Calculated properties

formula & space group & case & method & remark & formation energy [eV/atom] \\
\hline
RhSb3S8 & R-3m & free-standing 2D crystal, 1L & mBEEF & doubtful: it includes the strain energy of another functional's geometry & -0.2 \\
KPbIrH6 & P3m1 & - & MACE-MPA-0+D3(BJ) (machine-learned potential) & - & -0.2 \\
MgPbSnSe3 & P3m1 & - & DFT-r2SCAN & - & -0.8 \\
CaHfBr6 & Pmma & - & rVV10 & - & -1.8 \\
MoAsP & P1 & - & PET-OMat-S (machine-learned potential) & - & -0.3 \\
Co2Pt2Ni3 & R-3m & - & SevenNet-0 (machine-learned potential) & - & 0.1 \\
ordered Hf1.5Zr1.5ZnO & Cm & - & MACE-MPA-0 (machine-learned potential) & - & -1.2 \\
Sr2Pd2In3 & C2/m & - & PET-MAD-S 1.6 (machine-learned potential) & - & -0.7 \\
MgScZr2 & Pmm2 & - & TM & doubtful: it includes the strain energy of another functional's geometry & 0.0 \\
La8PdSn2 & C2/m & - & DFT-r2SCAN & doubtful: it relaxed to a cell whose proportions differ from the given one's by over 8% & -0.5 \\
Ti4Mn4Co4SnGe3 & P-43m & - & DFT-HSE06 & - & 0.0 \\
Cr2WMoN4 & P3m1 & - & DFT-HSE06 & - & -0.1 \\
Hf4Zr2CO2 & C2/m & - & SevenNet-0 (machine-learned potential) & - & -1.4 \\
ordered Cd0.5Zn0.5Se0.75Te0.25 & R3m & - & vdW-DF3-opt2 & doubtful: it includes the strain energy of another functional's geometry & -0.5 \\
Al3B2N4P & Imm2 & - & PET-OMat-S (machine-learned potential) & - & -0.8 \\
Ti5Pt3 & Cmmm & - & LAK & doubtful: it includes the strain energy of another functional's geometry & -0.7 \\
ordered CuI2Br0.5Cl0.5 & Pm & - & SevenNet-l3i5 (machine-learned potential) & - & -0.3 \\
Ti2W2CrMoCo10 & Imm2 & - & TM & doubtful: it includes the strain energy of another functional's geometry & 0.0 \\
AgCuSn & F-43m & - & DFT-PBEsol & - & 0.0 \\
Ta8Ni3Pt & P422 & - & PET-OMat-S (machine-learned potential) & - & -0.3 \\
Sr3PbTe4 & P4/mmm & - & DFT-HSE06 & - & -1.6 \\
Ti4Cu2O & Fd-3m & - & DFT-HSE06 & doubtful: it includes the strain energy of another functional's geometry & -0.9 \\
V3Ru4Zn & R-3m & - & DFT-HSE06 & doubtful: it includes the strain energy of another functional's geometry & -0.5 \\
ZrTiSnS6 & R3 & sheet, 1 layer & HSE06+D3(BJ) & doubtful: it includes the strain energy of another functional's geometry & -1.1 \\
Ta5Rh4Pd & P4/mmm & - & DFT-PBEsol & - & -0.4 \\
Hf2SnS5Se & Cm & - & TPSS & doubtful: it includes the strain energy of another functional's geometry & -1.1 \\
Hf3Cu2Al7 & R-3m & - & BEEF-vdW & doubtful: it includes the strain energy of another functional's geometry & -0.3 \\
Sc2Ag2C & R-3m & - & DFT-HSE06 & doubtful: it includes the strain energy of another functional's geometry & -0.4 \\
Mg2Pt4Pd2B & I4/mmm & - & r2SCAN+rVV10 & - & -0.7 \\
ordered Ba0.75Ca0.25Te & Cmmm & - & DFT-r2SCAN & - & -2.0 \\
ordered Sr0.5Ca0.5Ni2Sn & P-6m2 & - & DFT-r2SCAN & - & -0.3 \\
Sn3Sb6Te7Se5 & P1 & - & r2SCAN+rVV10 & - & -0.2 \\